Computed values

formula; symmetry; theory; elastic tensor component C44 [GPa]; polycrystalline Poisson's ratio ν (Hill average); longitudinal sound velocity v_l (polycrystalline) [km s⁻¹]; transverse elastic wave velocity in the polycrystal [km s⁻¹]; Debye temperature Θ_D from the average sound velocity [K]
Al5Co; P4/mmm, tetragonal; EAM (force field); 38.72; 0.319; 6.077; 3.131; 417.3